Ir3HfB4 (P6_3/m, no. 176), r²SCAN geometry / LAK + Boltzmann transport with a constant relaxation time (remark: the same calculation in r2SCAN missed its lab check on Hall coefficients for a constant mean free path; so anisotropic that a polycrystal's value can lie far from the mean) / ordinary weak-field Hall coefficient at 295 K (negative if electron-like) (field along a) -6.30 ×10⁻¹⁰ m³/C / ordinary weak-field Hall coefficient at 295 K (negative if electron-like) (field along c) 0.163 ×10⁻¹⁰ m³/C / ordinary weak-field Hall coefficient at 295 K (negative if electron-like) (averaged over directions) -4.15 ×10⁻¹⁰ m³/C